Simulation summary

formula & space group & case & experimental value & method & remark & result \\
\hline
intermetallic TiRhCuSn & F-43m & - & - & PBEsol & doubtful: the cell is unstable against strain in DFT & single-crystal elastic constant C11 165.1 GPa; single-crystal elastic constant C12 175.9 GPa; single-crystal elastic constant C44 70.70 GPa \\
δ′-NbN & P6$_{3}$/mmc & +1.6% [0001] uniaxial strain & - & HSE06 & - & lowest zone-center optical phonon frequency (negative if imaginary) 179.2 cm⁻¹ \\
ordered Ag$_{2}$SnSe$_{1.5}$S$_{0.5}$Te & P1 & - & - & PBEsol & - & formation energy -0.1 eV per atom \\
TaNb7 & P4/mmm & - & - & PBEsol & - & B$_{0}$ 185 GPa \\
Rb4HgP2 & R-3m & - & - & MACE-MPA-0 (machine-learned potential) & without LO-TO splitting & top zone-centre optical mode 307 cm⁻¹ \\
intermetallic MgAuZn$_{2}$ & P4/mmm & - & - & SevenNet-0 (machine-learned potential) & - & single-crystal elastic constant C44 8.14 GPa; Poisson's ratio from the Hill-averaged bulk and shear moduli 0.425; longitudinal wave velocity of the polycrystalline aggregate 3.131 km/s; S-wave velocity of the polycrystalline material 1.133 km/s; θ$_{D}$^el 150.7 K \\
B$_{2}$Al$_{4}$P$_{5}$As & P3m1 & ε$_{biax}$ = +0.75% in the (0001) plane & - & HSE06 & - & computed lowest direct band-gap energy E$_{dir}$ 1.415 eV; strain energy E$_{s}$ 1.252 meV per atom; mean in-plane normal stress in the tension-positive convention 1.480 GPa \\
SmNi2P2 & Fmmm & +2% biaxial strain in the (001) plane & - & PBEsol & - & N(E) within ~0.4 eV of E$_{F}$ 1.758 states/eV per atom; maximum atom-resolved spin moment 5.442 Bohr magnetons; strain energy E$_{s}$ 8.220 meV per atom; mean in-plane normal stress in the tension-positive convention 4.489 GPa \\
rhombohedral GaLaO$_{3}$ & R-3c & -3% [0001] uniaxial strain & unstrained GaLaO3 (orthorhombic perovskite, Pnma): band gap = 4.4 eV & HSE06 & - & computed lowest direct band-gap energy E$_{dir}$ 5.561 eV \\
ordered Ba$_{0.5}$Ca$_{0.5}$S & R-3m & cell parameters taken from SrCaS$_{2}$ & - & SOGGA11-X & - & computed band gap 4.7 eV \\
aluminum niobium oxide (AlNbO$_{4}$) & F-43m & under an applied pressure of 6 GPa & AlNbO4 (C2/m) at ambient pressure: static permittivity = 12 (ceramic, at microwave frequency) & r2SCAN & - & static k value 4 \\
SrNiZnGa & R3m & on the lattice of SrAgZnGa & - & HSE06 & without LO-TO splitting & top zone-centre optical mode 162 cm⁻¹ \\
barium magnesium sulfide (BaMg$_{2}$S$_{3}$) & P-3m1 & - & - & PBEsol & - & atomic volume 22 A^3/atom \\
intermetallic NiAuSn$_{2}$ & P-3m1 & - & - & PBEsol & - & N(E) within ~0.2 eV of E$_{F}$ 0.441 states/eV per atom; average v$_{F}$ 7.489 10⁵ m/s \\
ordered Cd$_{0.125}$Zn$_{0.875}$Se$_{0.25}$Te$_{0.75}$ & Pmm2 & ε$_{biax}$ = +1.6% in the (010) plane & - & MACE-MPA-0 (machine-learned potential) & - & strain energy E$_{s}$ 3.876 meV per atom; mean in-plane normal stress in the tension-positive convention 1.320 GPa \\
magnesium gallium germanide (MgGa$_{2}$Ge$_{2}$) & I4/mmm & - & - & r2SCAN & - & D$_{calc}$ 5.067 g/cc; mean nearest-neighbor separation 2.676 Å; lattice parameter along the a axis 4.429 Å; c 10.33 Å; average Ge-site bond length (8 nearest neighbors) 2.870 Å \\
yttrium hafnium nitride (YHf$_{2}$N$_{3}$) & P-3m1 & -2% [0001] uniaxial strain & - & r²SCAN+D3(BJ)-ATM & - & atomic volume 12 A^3/atom \\
Al5P4Sb & I-4m2 & - & - & PET-OMAD-S (machine-learned potential) & - & B$_{0}$ 75 GPa \\
Al4N3P & Cm & - & - & r2SCAN & - & D$_{calc}$ 3.012 g/cc; mean nearest-neighbor separation 1.948 Å; lattice parameter along the a axis 10.88 Å; b lattice parameter 3.273 Å; c 5.696 Å; angle β between the conventional lattice vectors a and c 100.5 ° \\
Cs3AuC4N4 & R3c & - & - & vdW-DF3-opt2 & - & formation energy -0.2 eV per atom \\
lithium bismuth sulfide (LiBiS$_{2}$) & R-3m & ε$_{biax}$ = +0.75% in the (0001) plane & - & PBEsol & - & lowest zone-center optical phonon frequency (negative if imaginary) 86.91 cm⁻¹ \\
ordered Ge$_{0.2}$Si$_{0.8}$ & Imma & - & Ge0.2Si0.8 (alloy, amorphous): optical gap = 1.62 eV (film, hydrogenated (a-Si1-xGex:H), glow discharge) & LDA & - & computed band gap 0.4 eV \\
silver copper aluminum oxide (AgCuAl$_{2}$O$_{4}$) & P-6m2 & ε$_{biax}$ = -2.4% in the (0001) plane & - & r2SCAN & - & lattice parameter along the a axis 2.795 Å; c 11.85 Å; D$_{calc}$ 5.990 g/cc; mean nearest-neighbor separation 1.905 Å; minimum first-shell coordination distance d$_{min}$ of Al 1.885 Å; longest Al–X distance (X = first-shell neighbor) 1.887 Å \\
intermetallic TiPtAg & P4/nmm & - & - & N12 & - & atomic volume 16 A^3/atom \\
gold vanadium telluride (Au$_{3}$VTe$_{4}$) & P-43m & - & - & rev-vdW-DF2 & - & lowest zone-center optical phonon frequency (negative if imaginary) 36.65 cm⁻¹ \\
hexagonal CoMnGe & P6$_{3}$/mmc & ε$_{biax}$ = +0.8% in the (10-10) plane & - & HSE06 & without LO-TO splitting & top zone-centre optical mode 260 cm⁻¹ \\
In$_{3}$Ir$_{3}$Zr$_{2}$HfMg$_{3}$ & Imm2 & - & - & r2SCAN & - & atomic volume 18 A^3/atom \\
intermetallic Co$_{3}$AlNi$_{2}$ & P3m1 & - & - & r2SCAN & without LO-TO splitting & top zone-centre optical mode 362 cm⁻¹ \\
CdAlSbSe & R3m & -3% biaxial strain in the (0001) plane & - & PBEsol+D3(BJ) & - & computed band gap 0.3 eV \\
barium rhodium tantalum oxide (Ba$_{2}$RhTaO$_{6}$) & Fm-3m & - & - & PBE0-1/3 & - & atomic volume 13 A^3/atom \\
ordered Sn$_{0.25}$Ge$_{0.5}$Si$_{0.25}$O$_{2}$ & Immm & - & - & PBEsol & doubtful: two programs disagree under PBEsol & lowest zone-center optical phonon frequency (negative if imaginary) 124.5 cm⁻¹ \\
intermetallic TiW & Pmm2 & - & - & r2SCAN & - & formation energy 0.1 eV per atom \\